DFT results

According to LDA, the noncentrosymmetric orthorhombic Pca2₁ polymorph of Hf0.5Zr0.5O2 ((001) film at +1% biaxial strain, one quasi-random Hf16Zr16O64 cell, single domain, axis 1 the long one and 3 along the polarization as counted from fluorite) (remark: not checked against measurements) has a piezoelectric constant e33 of -1.89 C/m², a piezoelectric constant e31 of -1.65 C/m², a piezoelectric constant e32 of -1.59 C/m², a piezoelectric constant e15 of -0.29 C/m² and a piezoelectric constant e24 of 0.67 C/m².
At the ωB97M-V//ωB97X-D3(BJ) level, the unimolecular decomposition of GeFBr(g) to GeBr(g) and F(g) (remark: not checked against measurements) shows a bond dissociation energy at 0 K of 5.37 eV.
According to HSE06, the point defect O_i in monoclinic HfO2 in #14 (charge +1, spin 1/2, about C1 symmetry, nucleus: O with 1 O at 1.38 Å and 3 Hf at 2.17 to 2.77 Å, part of the defect and with the most spin) (remark: the sign means little, as η is near 1) has a quadrupole coupling eQVzz/h of ¹⁷O of 14.7 MHz and a field-gradient asymmetry η of 0.97.
According to B3LYP-D4/C-PCM, the second intermediate in the aqueous cleavage of the Si-O bond of SiF3-OSi(OH)F2 (a cluster model of SiO2) by HF with H3O⁺ (3 further explicit waters, etchant at 1 mol/L, its parts already together, associative path; at this point: adduct) has a Si-O distance (bond to the leaving group) of 1.708 Å.
According to HSE06-D3(BJ)//r²SCAN+rVV10, the reaction O-[C3H9Si]* + CoCp2 → O-Co(C5H5)* + [C3H9Si]C5H5 (CoCp2 = bis(cyclopentadienyl)cobalt) at a full inhibitor layer of (dimethylamino)trimethylsilane (bound by SiMe3(NMe2) + H* → SiC3H9* + C2H7N; 0.7 per nm²) on methylated amorphous SiO2 (a model of SiOCH), with 2.8 Si-CH3 and 1.4 OH per nm² (1.45 nm² cell) (remark: not checked against measurements; a higher saddle may lie on the way; from a constrained structure, not a true saddle; one patch of a glass that a learned potential made; the slab may have a lower form) has a transition-state energy (relative to the separated reactants) of 2.54 eV and an activation barrier (from the adsorbed state) of 3.21 eV.
At the r2SCAN level, an O atom (bonded to 3 In and 1 Ga; 3.26 Å from the defect) at interstitial H (charge +1; as a hydroxyl; nearest metals Zn at 2.3 Å, In at 2.7 Å, In at 2.7 Å, In at 2.8 Å and Zn at 3.0 Å) in amorphous InGaZnO4 quenched at 3 K/ps (remark: such values missed their lab check; a learned potential made the glass) shows a quadrupole coupling C_Q of ¹⁷O of -2.97 MHz and a field-gradient asymmetry η of 0.27.
At the HSE06 level, interstitial Ru in Si2ON2 in Cmc21 (remark: a lower state may be missing; a charge may not be stable; the carriers may be the host's own; this method missed its lab check) shows a lowest stable charge of -3 e.
At the optB88-vdW//rev-vdW-DF2 level, the dissociation of TaF2* into TaF* and F* on N-terminated ε-TaN(10-11) (remark: this method puts whole depositions too far uphill) shows a reaction energy (each species adsorbed separately) of -0.17 eV.